Calculations on the (110) Fe$_{3}$Pt$_{2}$Ni$_{5}$ surface (space group P4/mmm) (t$_{film}$ = 3.7 Å) with hybrid DFT (HSE06) (remark: doubtful: the run may have ended in a false, metastable or unconverged electronic or spin state) yield a work function φ of 4.68 eV.

With DFT-PBEsol, we obtain for the (110) surface of Ag4CuAl3 (space group P2/m) (12.3 Å film) a specific surface energy of 0.96 J/m^2.

With hybrid DFT (HSE06), we obtain for neutral O$_\text{i}$ in CaTa$_{2}$O$_{6}$ (space group C2/m) (36-atom supercell, elemental reference states) (remark: doubtful: it includes the strain energy of another functional's geometry) an E$_{f}$ of 1.06 eV.

With DFT-PBEsol, we obtain for Pb$_{3}$Hg$_{3}$SeTe$_{5}$ (space group Cm) a directional harmonic mean hole mass ⟨1/m$_{h}$*⟩⁻¹ of 0.452 m0.

With DFT (r2SCAN), we obtain for Sc$_{3}$IrO (space group R-3c) a volume per atom of 16.1 Å³/atom.

Calculations on a (11-20) slab of Sc4PdZnGa2 intermetallic (space group R-3m) (t_film = 7.0 Å) with DFT-PBEsol yield a calculated band-gap energy of 0.00 eV.

Calculations on O$_\text{N}$ in La$_{3}$AlN (space group R-3m) (on 1 of 7 sublattice sites) with hybrid DFT (HSE06) yield an energy of substitution of -3.04 eV.

Calculations on a neutral B vacancy (site 1 of 5) in InB5N4As2 (space group Cm) (36-atom cell) with GFN1-xTB (tight binding) yield a calculated width of the largest electronic gap close to E$_{F}$ of 0.340 eV and a calculated electronic gap between occupied and empty levels of 0.000 eV.

With hybrid DFT (HSE06), we obtain for a (11-20) slab of rubidium nickel indium chloride (RbNiInCl6) (space group P312) (t_film = 12.7 Å) an E$_{vac}$ − E$_{CBM}$ of 3.97 eV.

With DFT-PBEsol, we obtain for a (100) slab of strontium ruthenium iron germanide (SrRuFeGe2) (space group I-4m2) (t_film = 4.1 Å) a specific surface energy of 1.45 J/m^2.

With DFT (r2SCAN), we obtain for neutral Li$_\text{i}$ in SrPdPO$_{5}$ (space group C2/c) (32-atom host supercell) a maximum host-atom displacement of 0.168 Å.

With hybrid DFT (HSE06), we obtain for Bi$_\text{Ti}$ (site 3 of 3) in Ti$_{3}$SiO$_{8}$ (space group Pm) (on 1 of 6 sublattice sites) an energy of substitution of 8.72 eV.

Calculations on Cl$_\text{S}$ (site 4 of 7) in Mg$_{2}$Zn$_{6}$S$_{7}$Se (space group P3m1) (on 1 of 21 sublattice sites) with hybrid DFT (HSE06) yield a calculated width of the largest electronic gap close to E$_{F}$ of 2.448 eV and a calculated electronic gap between occupied and empty levels of 0.000 eV.

With DFT (r2SCAN), we obtain for Cr$_\text{Si}$ (site 2 of 2) in two-layer pseudowollastonite (CaSiO$_{3}$) (on 1 of 6 sublattice sites) a calculated width of the largest electronic gap close to E$_{F}$ of 1.749 eV and a calculated electronic gap between occupied and empty levels of 1.749 eV.

Calculations on a neutral O vacancy (4-fold site) in Mg2V2O7 (space group C2/m) (33-atom cell) with LAK yield a net spin magnetic moment per cell of 2 Bohr magnetons and a largest atomic spin magnetic moment of 0.888 Bohr magnetons.

Calculations on Al2InGaTe2Se2 (space group Pm) with rev-vdW-DF2 yield a volume per atom of 29.0 Å³/atom.